r²SCAN gives a Ga atom (bonded to 4 O; 3.92 Å from the defect) at an O vacancy holding two H (charge +2; as one H on metal and a hydroxyl; the missing O was bonded to 1 In and 2 Ga; nearest metals Ga at 1.8 Å, Ga at 1.9 Å, In at 2.3 Å, Ga at 3.1 Å and Ga at 3.3 Å) in a-InGaO (In:Ga = 1:5) (remark: such values missed their lab check; a learned potential made the glass) a nuclear quadrupole coupling constant C_Q of ⁷¹Ga of 7.3 MHz and an electric field gradient asymmetry parameter of 0.81.

r²SCAN predicts that a Ga atom (bonded to 5 O; 3.87 Å from the defect) at an O vacancy holding two H (charge +2; as one H on metal and a hydroxyl; the missing O was bonded to 3 Ga; nearest metals Ga at 1.8 Å, Ga at 2.0 Å, Ga at 2.2 Å, Ga at 3.1 Å and Zn at 3.6 Å) in a-GaZnO (Ga:Zn = 5:1) (remark: such values missed their lab check; a learned potential made the glass) has a nuclear quadrupole coupling constant C_Q of ⁷¹Ga of 29.6 MHz and an electric field gradient asymmetry parameter of 0.83.

HSE06 on r2SCAN geometries predicts that a Ga atom (bonded to 4 O; 2.68 Å from the defect) at interstitial H (charge +1; as a hydroxyl; nearest metals Ga at 2.5 Å, Ga at 2.5 Å, Ga at 2.7 Å, Ga at 2.9 Å and Ga at 3.1 Å) in a-Ga2O3 (remark: such values missed their lab check; a learned potential made the glass) has a nuclear quadrupole coupling constant C_Q of ⁷¹Ga of -19.3 MHz.